SrCaCu(PO4)2 in P-1 by r2SCAN+U -> ρ_calc 3.89 g cm⁻³, signed distance to the hull of all other phases (positive above) 21 meV per atom
Hf3CuGa3 in C2/m by r2SCAN meta-GGA -> ρ_calc 11.03 g cm⁻³, signed distance to the hull of all other phases (positive above) 22 meV per atom, cohesive energy Ec 5.02 eV atom⁻¹, density of states at the Fermi level 0.62 per eV per atom